{"formula": "LiNbO3-type TiZnO₃", "case": "Cr substitutional on Zn (Cr_Zn), on 1 of 8 sublattice sites", "xc": "DFT (r2SCAN)", "substitutional energy [eV]": -0.59}
{"formula": "tetragonal Ru₂NbZr", "sg": "P4/mmm", "case": "Hf substitutional on Zr (Hf_Zr), on 1 of 8 sublattice sites", "xc": "hybrid DFT (HSE06)", "substitutional energy [eV]": -0.25}
{"formula": "tetragonal RhNb", "sg": "P4/mmm", "case": "Sb substitutional on Rh (Sb_Rh), on 1 of 16 sublattice sites", "xc": "DFT (r2SCAN)", "remark": "doubtful", "substitutional energy [eV]": 0.07}
{"formula": "orthorhombic ordered CdS₀.₂₅Te₀.₇₅", "sg": "Amm2", "case": "As substitutional on Te (As_Te) (site 2 of 2), on 1 of 12 sublattice sites", "xc": "MACE-MPA-0+D3(BJ) (machine-learned potential)", "substitutional energy [eV]": 0.90}
{"formula": "trigonal Zn₂LaBaSi₂", "sg": "P3̄m1", "case": "Cd substitutional on Zn (Cd_Zn), on 1 of 8 sublattice sites", "xc": "PET-MAD-S 1.6 (machine-learned potential)", "substitutional energy [eV]": 0.40}
{"formula": "delta-Pd2Al3", "sg": "P-3m1", "case": "Ni substituting for Al (11-fold site), 1 in 27", "xc": "hybrid DFT (HSE06)", "remark": "doubtful", "substitutional energy [eV]": 1.83}
{"formula": "Zr5Sn3", "sg": "P63/mcm", "case": "Sb substituting for Sn, 1 in 12", "xc": "PET-MAD-S 1.6 (machine-learned potential)", "substitutional energy [eV]": -0.53}
{"formula": "β1-AlCu₃", "sg": "Fm3̄m", "case": "Sc substitutional on Al (Sc_Al), on 1 of 8 sublattice sites", "xc": "MS-PBEl", "remark": "doubtful: it includes the strain energy of another functional's geometry", "substitutional energy [eV]": 0.54}